DFT results

Formula & System & Theory & Remark & out-of-plane IR intensity per cell [km/mol] \\
\hline
clean, 2×1-reconstructed (001) face of silicon & band of the Si-C stretch of CH3 bonded to Si (mixed with the wag of SiH2 bonded to C and Si; one mode per cell) at the reacting site after the step SiH3CH3(g) → SiH2CH3* + H* (at the two atoms of one dimer (bare Si and bare Si)), 2.4 nm² cell & r2SCAN+rVV10 & not checked against measurements; this method's intensities are noisy on Si and Ge, and weak ones by twofold or more; the product may have lower forms & 19 \\
alpha-cristobalite SiO2 (101) surface carrying 4.9 × 10¹⁴ single silanols/cm² & band of the Mo-O stretch of O bonded to Mo and Si (mixed with the Si-O stretch of O bonded to Mo and Si; one mode per cell) at the reacting site after the step O-MoCl4* + H2O + H2O → O-MoCl3(OH)* + HCl + H2O (earlier: MoCl5 binds at O-H and loses Cl as HCl), 1.6 nm² cell & rev-vdW-DF2 & not checked against measurements; the product may have lower forms & 350 \\